compound & space group & system & theory & remark & result \\
\hline
rhombohedral Cu$_2$Ti$_3$CrS$_8$ & No. 166 & N-on-S substitution (N$_\text{S}$) (next to 1 Cu and 3 Ti), 1 in 16 & DFT-LDA & not the ground state; doubtful: it includes the strain energy of another functional's geometry & energy of substitution 0.03 eV \\
TaMoSi2C4 & P3m1 & Sc substituting for Mo, 1 in 4 & r2SCAN meta-GGA & - & mean density of states in a window of roughly ±0.4 eV centred on E$_F$ 0.331 states/eV per atom \\